AlPt7Ca2P3 (space group I-4m2) was studied in r²SCAN, where its d_NN(Pt–P) equals 2.28 Å, its d_NN(Pt–Al) equals 2.78 Å, its closest Pt–Pt contact distance equals 2.78 Å and its d_NN(Ca–P) equals 3.02 Å. C2H8ClNS (space group P21/c) was studied in r2SCAN+rVV10, where its d_NN(H–N) equals 1.03 Å, its d_NN(C–H) equals 1.09 Å, its d_NN(H–S) equals 1.36 Å and its d_NN(H–Cl) equals 2.09 Å.